Computed values

crystal, case, functional, remark, spacing between cation layers 7 and 8 (counted from the face with the higher vacuum level) [Å], spacing between cation layers 8 and 9 (counted from the face with the higher vacuum level) [Å], spacing between cation layers 9 and 10 (counted from the face with the higher vacuum level) [Å]
free-standing rutile (P42/mnm) TiO2(001) slab with 10 cation layers, "2×2 slab, coverage of 8 HF per 84 Å² on each face", r2SCAN+rVV10, not checked against measurements; sensitive to the arrangement of H, 1.507, 1.449, 1.502